Calculated properties

K2P2O5F2 in C2/c, neutral interstitial Cu atom, 44 atoms per supercell
functional: DFT-r2SCAN
largest host-atom relaxation distance: 0.631 Å

Cu9NiPt2 in Cmmm, neutral interstitial B atom, 24 atoms per supercell
functional: DFT-r2SCAN
largest host-atom relaxation distance: 0.173 Å

Fe2CuAgO4 in P-6m2, neutral O-site vacancy (3-fold site), 32 atoms per supercell
functional: DFT-r2SCAN
largest host-atom relaxation distance: 0.253 Å

B5N2PAs2 in Cm, neutral B-site vacancy (site 4 of 5), 30 atoms per supercell
functional: DFT-r2SCAN
largest host-atom relaxation distance: 0.638 Å